DFT results

[PBEsol] InGaSSe, zinc at the indium position (ZnIn) in a sheet, 1 in every 9 substituted: lattice parameter a = 3.730 Å, vertical height h between the lowest and highest atoms = 5.074 Å, mean distance between the dopant and its 4 nearest neighbours = 2.448 Å, per-atom area change ΔA/A_0 = -2.414 %
[PBE] PdAu in #129: lattice parameter a = 2.862 Å, lattice parameter c = 8.103 Å
[PBE] Y₂Pt₂BiSb in #160, tellurium at the antimony position (TeSb), 1 in every 4 substituted: lattice parameter a = 4.741 Å, lattice parameter c = 23.16 Å, mean distance between the dopant and its 4 nearest neighbours = 2.937 Å, volume change per atom = 0.808 %
[PBE] GaAl2Sb2As in P3m1: lattice parameter a = 4.290 Å, lattice parameter c = 10.48 Å